Calculated properties

Crystal, Space group, System, Theory, Remark, Result
ligand-exchange reaction HfF4 + Al(N(CH3)2)3 → Hf(N(CH3)2)F3 + Al(N(CH3)2)2F in the gas phase, -, -, collision theory for hard spheres 5 Å across, "not checked against measurements; no saddle was found, and the real rate may be far lower; the pair may be trapped as a complex", log10 of an upper bound on the high-pressure-limit rate coefficient in cm³ molecule⁻¹ s⁻¹ at 100 °C -9.7; log10 of an upper bound on the high-pressure-limit rate coefficient in cm³ molecule⁻¹ s⁻¹ at 200 °C -9.6; log10 of an upper bound on the high-pressure-limit rate coefficient in cm³ molecule⁻¹ s⁻¹ at 300 °C -9.6; log10 of an upper bound on the high-pressure-limit rate coefficient in cm³ molecule⁻¹ s⁻¹ at 400 °C -9.5
single Mn adatom on clean Si(100)-p(2×2) with buckled dimers, -, -, r2SCAN+rVV10, "this method missed its lab check on barriers; the search for paths was incomplete; the adatom is metastable, as it's lower once it enters or rearranges the surface; it may sink or react before it hops; a saddle lies slightly off the traced path; probably depends on the cell's size; assumes that the spin changes freely along the path; functionals disagree on its spin", hopping barrier in the direction with the second-lowest diffusion barrier 0.385 eV
"CoCp(CO)2 adsorbed on 4H-SiC(0001), with one H on each top Si atom", -, "coverage 1.02 per nm², intact", r2SCAN+rVV10, -, E_def(surface) 0.00 eV; adsorbate distortion energy 0.00 eV; interaction energy between the distorted adsorbate and distorted surface -0.39 eV; nonlocal dispersion contribution to the adsorption energy -0.32 eV
product complex of the gas-phase abstraction Sc(acac)3 + OH → Sc(CH3C(O)CHC(CH2)O)(acac)2 + H2O, -, doublet; acac: acetylacetonate, ωB97X-D3(BJ), -, C–H distance (bond broken in the reaction) 2.86 angstrom; Mayer bond order of the C–H bond broken in the reaction 0.00; O-H internuclear distance for the bond formed in going from reactants to products 0.98 angstrom; oxygen-hydrogen bond order from Mayer analysis for the bond that the reaction forms 0.97
gaseous GaCl2(NMe2), -, name: dichloro(dimethylamido)gallium, G0W0@ωB97X-D3(BJ)//ωB97X-D3(BJ), not checked against measurements, "ionisation energy of occupied level 2, counted from the highest, degenerate levels grouped 11.8 eV; ionisation energy of occupied level 3, counted from the highest, degenerate levels grouped 11.8 eV; ionisation energy of occupied level 4, counted from the highest, degenerate levels grouped 12.4 eV; ionisation energy of occupied level 5, counted from the highest, degenerate levels grouped 12.7 eV; ionisation energy of occupied level 6, counted from the highest, degenerate levels grouped 13.0 eV; ionisation energy of occupied level 7, counted from the highest, degenerate levels grouped 13.6 eV"
zinc-blende GaAs, F-43m, "interstitial N, charge +1, Cs symmetry, local vibrational mode: the highest of 3, mainly a stretch of Ga-N", PBEsol at r2SCAN's lattice, the structure may be metastable in r2SCAN, "harmonic vibrational frequency (64-site supercell, single k-point) 660 1/cm"
non-crystalline In-Zn oxide of metal composition In:Zn = 1:2, -, "O atom (bonded to 1 In and 3 Zn; 3.29 Å from the defect) at an O vacancy (charge 0; the missing O was bonded to 1 In and 3 Zn; nearest metals Zn at 1.5 Å, Zn at 1.7 Å, Zn at 1.8 Å, In at 2.8 Å and In at 2.9 Å)", LAK on r2SCAN geometries, such values missed their lab check; a learned potential made the glass, electric quadrupole coupling constant C_Q of the O-17 nucleus -3.17 MHz
a 2-atom Fe cluster on monolayer MoTe2, -, unreacted with the surface, DFT (PBEsol), the same calculation in r2SCAN+rVV10 missed its lab check; an atom lies within the surface; rests on an intact structure that is metastable against reacting with the surface, relative energy of the upright or heaped isomer with respect to the flat-lying isomer -1.24 eV
"α-AlF3(01-12), six-coordinated site", -, "reaction Al(CH3)2* + F* + CH4(g) → Al(CH3)3* + HF(g) at a top Al atom (originally bonded to 6 F), 1.92 nm² cell", RPBE//r2SCAN+rVV10, not checked against measurements, reaction energy of the ligand's uptake 2.67 eV
SiGe (F-43m) with 6.25% of the Ge atoms replaced by S (1.5×10²¹ cm⁻³), -, "ordered alloy, periodic array of neutral dopants, at the undoped r2SCAN lattice, no spin-orbit coupling", DFT (r2SCAN), not checked against measurements; its carriers are neither clearly free nor bound, computed mean energy of the in-gap impurity band above the valence band maximum 0.85 eV; computed minimum energy E_min of the impurity-derived gap states (vs. VBM) 0.37 eV; computed in-gap impurity band top (VBM = 0) 1.05 eV; occupied fraction of the impurity-derived gap states 96 %; projection of the in-gap impurity band onto the S atom 15 %; projection of the in-gap impurity band onto the atoms adjacent to S 36 %
amorphous Al2O3 on amorphous In3GaZn2O8, -, Ga atom (bonded to 4 O at 1.81 to 1.91 Å; 3.0 Å from the defect's centre; 2.1 Å into the amorphous In3GaZn2O8 from the interface) at an O vacancy (charge +2; 0.6 Å into the amorphous In3GaZn2O8 from the interface) in a stack, HSE06 ΔSCF, atoms' shifts narrowly missed their lab check; one small model of the interface; includes a wider rearrangement of the stack; atoms move off their sites, Ga 2p binding energy shift relative to the average inside the defect-free amorphous In3GaZn2O8 0.48 eV
monoclinic zirconium(IV) oxide, -, "substitutional Pd on the Zr site, net spin 1 μB at charge +1 and 0 μB at charge 0", DD-r2SCAN, the same atoms are lower as another defect, ΔQ (+1/0) 2.62 amu^½ Å; maximum ionic displacement between the +1 and 0 charge states 0.18 angstrom